Compound; Symmetry; Method; Result
monoclinic tantalum vanadium silicide (TaVSi4); P2, No. 3; r2SCAN meta-GGA; "mean Bader basin volume V_Bader of Ta 13.6 Å^3; mean Bader basin volume V_Bader of V 10.0 Å^3; mean Bader basin volume V_Bader of Si 14.4 Å^3"
tetragonal Ca-Ti-Rh compound CaTiRh; P4/nmm, No. 129; r2SCAN meta-GGA; "average net Bader charge per Ca atom 1.31 e; average net Bader charge per Ti atom 1.21 e; average net Bader charge per Rh atom -2.52 e"